DFT results

Compound & Symmetry & Theory & Remark & E_mix (ref. GaN and InN, both Fm3̄m) [meV per atom] \\
\hline
ordered In₀.₅Ga₀.₅N & No. 123 & DFT (PBEsol) & - & 117.8 \\
ordered In₀.₂₅Ga₀.₇₅N & No. 221 & r2SCAN+D4 & doubtful: it includes the strain energy of another functional's geometry & 118.7 \\